Computed values

compound, space group, functional, remark, energy of mixing from NbSiSe and NbGeSe in the P4/nmm structure [meV/atom]
Nb4SiGe3Se4, I-42m, rVV10, doubtful: the cell and its end members may not have kept one structure, -1.350